Calculated properties

CTiV (P-3m1), 2 + 2 superlattice by LDA -> density of states within about 0.4 eV of the Fermi level 0.837 states/eV per atom
ZrTa2AlC2 (P63mc) by GGA-PBEsol -> density of states within about 0.4 eV of the Fermi level 0.292 states/eV per atom, shear modulus (Hill average) 142.3 GPa, Young's modulus (Hill average) 344.6 GPa, elastic constant C11 393.0 GPa, elastic constant C12 91.42 GPa, elastic constant C13 122.8 GPa